Computed values

Formula; Symmetry; Case; Method; Remark; Result
MgY2ZrN4; I-42m; -; HSE; -; K0 121 GPa
Cs6OTe2; P-3m1; -; r²SCAN; -; "lattice constant a 8.226 Å; c-axis length 6.608 Å; density ρ 4.583 g/cc; ⟨dNN⟩ 3.100 Å; mean bond length at the Te site for 12-fold coordination 4.076 Å"
Sc4As3N; #221; -; r2SCAN-L; doubtful: the cell and its end members may not have kept one structure; energy of mixing ΔE_mix (reference states: ScN and ScAs, both in space group Fm-3m) 361.0 meV/atom
PtSSe; #166; shear strain of +3.6% between the [1-100] and [0001] directions; r2SCAN+D3(BJ); -; "⟨dNN⟩ 2.435 Å; shortest S nearest-neighbour distance 2.409 Å; longest S bond length in the first coordination shell 2.412 Å"
B3PAsSb; Cm; -1.6% uniaxial strain along [100]; r²SCAN; without LO-TO splitting; ω_max(Γ) 784 1/cm
GaGe2Bi; #122; -; PET-OMat-S (machine-learned potential); without LO-TO splitting; ω_max(Γ) 246 1/cm
AlIn3P3Sb; #6; -2.4% [100] uniaxial strain; PET-MAD-S 1.6 (machine-learned potential); -; "E_strained − E_unstrained 2.459 meV/atom; uniaxial stress (tension positive) -1.218 GPa"
Rh7Ga; Fm-3m; +0.8% uniaxial strain along [001]; GFN1-xTB (tight binding); -; average volume per atom 13.6 Å³ per atom
Ca2OS; #166; -; HSE; -; calculated minimum vertical band gap 4.182 eV
MoP2; #12; (001) in-plane biaxial strain of -3%; TASK; doubtful: the average over energy may be far from the value at the Fermi level itself, and can even change the other way; DOS within ~0.2 eV of EF 0.162 states/eV per atom
SrAuSn3; I4mm; -; HISS+SOC; -; calculated band gap 0.00 eV
BeZnSe2; #26; -; HSE; -; calculated minimum vertical band gap 3.415 eV
Ag2CdO4; #88; -; SevenNet-0 (machine-learned potential); -; formation enthalpy -0.34 eV per atom
Pb4S3Se; P4/mmm; -; AM05; -; calculated minimum vertical band gap 0.298 eV
HfCuSn; #129; -; GGA-PBEsol; without LO-TO splitting; ω_max(Γ) 213 1/cm
Pt3Ni2In; #123; -; HSE; -; total magnetic moment per atom 0.54 Bohr magnetons per atom